Computed values

* bare (111) surface of cubic bixbyite Y2O3, C atom (in C5HF6O2; bonded to H and 2 C) of reacted hexafluoroacetylacetone (enol) (split into C5HF6O2 (on Y) and H (on O)), adsorbed at a surface density of 0.52 × 10¹⁴ per cm²: r2SCAN ΔSCF on r2SCAN+rVV10 geometries (remark: not checked against measurements; other products may be lower) initial-state part of the C 1s shift (relative to C bonded to H and 2 C in gaseous Hhfac) -0.12 eV
* (0001) face of beta-Si3N4 bearing 6.0 NH2 and 6.0 NH species per square nanometre, C atom (in C9H17N2Zr; bonded to 3 H and N; one of 4 alike) of the adsorbed product of the step N-H* + ZrCp(NMe2)3 → N-Zr(C5H5)(NMe2)2* + HNMe2, adsorbed at a surface density of 0.67 × 10¹⁴ per cm²: r2SCAN ΔSCF on r2SCAN+rVV10 geometries (remark: not checked against measurements; the product may have lower forms) initial-state part of the C 1s shift (relative to C bonded to 3 H and N in gaseous ZrCp(NMe2)3) -0.16 eV
* dried a-SiO2 with strained, exposed Si atoms and 1.4 free OH groups per nm², C atom (bonded to H and 2 C; one of 5 alike) of intact adsorbed benzaldehyde, adsorbed at a surface density of 0.69 × 10¹⁴ per cm²: r2SCAN ΔSCF on r2SCAN+rVV10 geometries (remark: not checked against measurements; one small patch, and a learned potential made the glass; the surface is metastable, as it has a lower form; at best metastable, as a reacted form is lower) initial-state part of the C 1s shift (relative to C bonded to H and 2 C in gaseous benzaldehyde, a mean over 5 such atoms) 1.34 eV
* beta-Ga2O3 (C2/m), Li in an interstitial position neighboring C on the O site, charge +1, on the O site with 3 Ga at 1.84 to 1.94 Å, atom: C with 1 O at 1.60 Å and 3 Ga at 1.93 to 1.98 Å, part of the defect: r2SCAN ΔSCF (remark: such values missed their lab check) initial-state part of the C 1s shift (relative to interstitial C at charge +4) -6.93 eV
* bare Si0.5Ge0.5(100), with buckled dimers (p(2×2)), C atom (bonded to 3 F and C; one of 2 alike) of intact adsorbed hexafluoroacetylacetone (enol), coverage 0.82 per nm²: r2SCAN ΔSCF on r2SCAN+rVV10 geometries (remark: not checked against measurements; one random arrangement of the alloy) initial-state part of the C 1s shift (relative to C bonded to 3 F and C in gaseous Hhfac, a mean over 2 such atoms) -0.41 eV
* bare TiN(100), C atom (bonded to 3 H and Al; one of 2 alike) of intact adsorbed AlMe2(OiPr), coverage 0.86 per nm²: r2SCAN ΔSCF on r2SCAN+rVV10 geometries (remark: not checked against measurements) initial-state part of the C 1s shift (relative to C bonded to 3 H and Al in gaseous AlMe2(OiPr), after adding the adsorbate-free surface's work function) -0.18 eV